## (100) Ni2AlO4 surface (space group Fd-3m), a half-occupied layer of Al termination above Ni2O4
r²SCAN results
magnetic moment within the atomic spheres of the uppermost Ni atoms: 1.02 μ_B

## nickel sulfate (NiSO4) (space group Cmcm), (112)-oriented surface, O termination above O and O
r²SCAN+U results
magnetic moment within the atomic spheres of the uppermost Ni atoms: 1.69 μ_B

## (10-10) UPdSn surface (space group P6_3/mmc), PdSn termination above 2 U
r²SCAN results
magnetic moment within the atomic spheres of the uppermost U atoms: 2.49 μ_B

## SrNi2(PO4)2 (space group P-1), (01-1) surface, ending in O over O and O
r²SCAN+U results
magnetic moment within the atomic spheres of the uppermost Ni atoms: 1.65 μ_B